## thermal Rh ALD on Rh(111) using a Rh(EtCp)(CO)2/O3/H2 pulse sequence, doses: 10 Pa for 2 s then 100 Pa for 10 s then 100 Pa for 10 s, with 5 s purges
a mean-field microkinetic model on r2SCAN+rVV10//rev-vdW-DF2 (worse than guessing on published processes) results
remark: this model missed its lab check; the model has no sink for the precursor's carbon, so any that stays limits growth; the slab's lower magnetic state isn't used; no growth of Rh; that may be false, as this functional puts deposition too far uphill
net growth per cycle (GPC) of Rh at 100 °C: 0.015 atoms/nm²